bare Mo(110) surface, reaction MoCl5 → MoCl4* + Cl* at a full inhibitor layer of benzaldehyde (bound by benzaldehyde → C7H5O* + ½ H2; 2.0 per nm²), 1.54 nm² slab cell, gas phase at 10 Pa by transition-state theory on optB88-vdW//r2SCAN+rVV10 (remark: not checked against measurements; an upper limit; the inhibitors move aside, over an unknown barrier; with estimated vibrations) -> log10 of the probability of reaction per gas-surface collision at 400 °C 0.0
amorphous Si3N4 with 4.3 NH2 and 4.3 NH per nm², reaction N-H* + HfCp(NMe2)3 → N-Hf(C5H5)(NMe2)2* + HNMe2 (HfCp(NMe2)3 = (cyclopentadienyl)tris(dimethylamido)hafnium) at a full inhibitor layer of methanesulfonic acid (bound by MeSO3H + NH2* → CH3SO3* + NH3; 3.4 per nm²), less one molecule per cell,, 1.16 nm² cell, gas at 10 Pa by transition-state theory on HSE06-D3(BJ)//r2SCAN+rVV10 (remark: not checked against measurements; its edge-sharing tetrahedra may be unusually reactive; no saddle was found; one patch of a glass that a learned potential made; the products lie above the transition state; the slab has a lower form; with estimated vibrations) -> log10 of the probability of reaction per gas-surface collision at 250 °C -18.5
bare W(110), reaction Mo(CO)6 → Mo(CO)5* + CO* at a full inhibitor layer of aniline (bound by aniline → C6H6N* + ½ H2; 2.0 per nm²), 1.48 nm² cell, gas at 10 Pa by transition-state theory on r2SCAN+rVV10 (remark: not checked against measurements; an upper limit; with estimated vibrations) -> log10 of the probability of reaction per gas-surface collision at 250 °C 0.0
bare TiN(100), reaction [Cl]* + Ru(EtCp)2 → EtCp* + [Cl]Ru(EtCp) (Ru(EtCp)2 = bis(ethylcyclopentadienyl)ruthenium) at a full inhibitor layer of trichloro(propyl)silane (bound by Si(nPr)Cl3 → SiC3H7Cl2* + Cl*; 1.7 per nm²), less one molecule per cell,, 1.78 nm² cell, gas at 10 Pa by transition-state theory on r2SCAN+rVV10 (remark: not checked against measurements; no saddle was found; the products lie above the transition state; with estimated vibrations) -> log10 of the probability of reaction per gas-surface collision at 250 °C -30.1
bare Ru(0001) surface, reaction C4H10O3P* + H2O → BuPO3H2 + OH* at a full inhibitor layer of butylphosphonic acid (bound by BuPO3H2 → PC4H10O3* + ½ H2; 5.7 per nm²), 1.57 nm² slab cell, gas phase at 10 Pa by transition-state theory on r2SCAN+rVV10 (remark: this method missed its lab check on layers' densities and losses; a higher saddle may lie on the way; a lower path may exist) -> log10 of the probability of reaction per gas-surface collision at 250 °C -15.3